Calculated properties

We ran GGA-PBE on the (110) surface plane of cubic CdSe (F-43m, no. 216) (film thickness 8.8 Å) and found that its E_surf is 0.3 J/m².

We ran LDA on YGaIn4N6 (P-3m1) and found that its calculated E_gap is 0.6 eV.